Computed values

| Compound | Symmetry | Functional | Result | observed |
|---|---|---|---|---|
| CaPb₂F₆ | Immm | PBEsol | ε_∞ 3.08; minimum optical phonon frequency at q = 0 58 cm⁻¹; frequency of the highest optical mode at the Γ point (LO–TO splitting included) 385 cm⁻¹ | - |
| Ac₂MgO₄ | I4/mmm | HSE06 | heat of formation -3.21 eV/atom | - |
| CaSO4 | I41/a | r2SCAN | ρ_calc 3.31 g/cm³; cohesive energy per atom 5.07 eV/atom | CaSO4 (Cmcm): density 2.96 g/cm³ (anhydrous), cohesive energy 4.9883 eV per atom (298 K, enthalpy of atomisation at 298.15 K) |
| Li3Au2I5 | C222 | r²SCAN+rVV10 | mean atomic volume 33.5 Å³/atom | - |